DFT (r2SCAN) gives Ag2Cr2SiS6 (C2/m) a centroid of the occupied S 3p PDOS (E_VBM = 0) of -3.01 eV.
r2SCAN+rVV10 predicts that RaGa2Te4 (I422) has a centroid of the occupied Te 5p PDOS (E_VBM = 0) of -1.66 eV.
r2SCAN+rVV10 gives KBiGeS3 (P21/m) a centroid of the occupied Ge 4s PDOS (E_VBM = 0) of -7.32 eV, an occupation n_4p per Ge atom of 2.2, an occupation n_3p per S atom of 4.7 and a centroid of the occupied S 3p PDOS (E_VBM = 0) of -2.66 eV.
r2SCAN+rVV10 predicts that BaPbSnCl6 (P42nm) has a centroid of the occupied Sn 5s PDOS (E_VBM = 0) of -4.55 eV, an occupation n_5p per Sn atom of 1.3, an occupation n_3p per Cl atom of 5.6 and a centroid of the occupied Cl 3p PDOS (E_VBM = 0) of -2.56 eV.
DFT (r2SCAN) gives Ac2BiH3 (C2/m) a centroid of the occupied Bi 6p PDOS (E_VBM = 0) of -1.28 eV, an occupation n_1s per H atom of 1.1 and a centroid of the occupied H 1s PDOS (E_VBM = 0) of -3.68 eV.
r2SCAN+rVV10 predicts that C4H10SeSn (P21/c) has a centroid of the occupied H 1s PDOS (E_VBM = 0) of -5.62 eV, an occupation n_4p per Se atom of 4.1 and a centroid of the occupied Se 4p PDOS (E_VBM = 0) of -2.73 eV.
r2SCAN+rVV10 gives NaGa3Te5 (R32) a centroid of the occupied Te 5p PDOS (E_VBM = 0) of -2.18 eV.
DFT (r2SCAN) gives LiMnSnS4 (Imma) a centroid of the occupied S 3p PDOS (E_VBM = 0) of -2.86 eV.
r2SCAN+rVV10 predicts that TlAg2RhBr6 (R-3) has a centroid of the occupied Rh 4d PDOS (E_VBM = 0) of -2.32 eV, an occupation n_4p per Br atom of 5.3 and a centroid of the occupied Br 4p PDOS (E_VBM = 0) of -2.65 eV.
r2SCAN+rVV10 gives K2UTe3 (C2/m) a centroid of the occupied Te 5s PDOS (E_VBM = 0) of -10.26 eV, an occupation n_5p per Te atom of 4.7 and a centroid of the occupied Te 5p PDOS (E_VBM = 0) of -1.82 eV.
r2SCAN+rVV10 gives Na2AgAsSe4 (I-4) a centroid of the occupied Se 4p PDOS (E_VBM = 0) of -2.57 eV.
r2SCAN+rVV10 gives BeCdSn2As4 (I-4) a centroid of the occupied As 4s PDOS (E_VBM = 0) of -10.98 eV, an occupation n_4p per As atom of 3.8 and a centroid of the occupied As 4p PDOS (E_VBM = 0) of -2.84 eV.
r2SCAN+rVV10 gives KThSb2Se6 (P21/c) a centroid of the occupied Sb 5s PDOS (E_VBM = 0) of -8.66 eV, an occupation n_5p per Sb atom of 2.5, an occupation n_4p per Se atom of 4.5 and a centroid of the occupied Se 4p PDOS (E_VBM = 0) of -2.82 eV.
r2SCAN+rVV10 gives Ba2Cu2USe5 (C2/m) a centroid of the occupied U 5f PDOS (E_VBM = 0) of -0.84 eV, an occupation n_4p per Se atom of 4.9 and a centroid of the occupied Se 4p PDOS (E_VBM = 0) of -3.08 eV.
r2SCAN+rVV10 gives CsCeAuSe3 (Cmcm) a centroid of the occupied Au 5d PDOS (E_VBM = 0) of -3.60 eV, an occupation n_4p per Se atom of 4.6 and a centroid of the occupied Se 4p PDOS (E_VBM = 0) of -2.15 eV.
r2SCAN+rVV10 gives Cs3MgSn2Cl9 (P-3m1) a centroid of the occupied Cl 3p PDOS (E_VBM = 0) of -2.92 eV.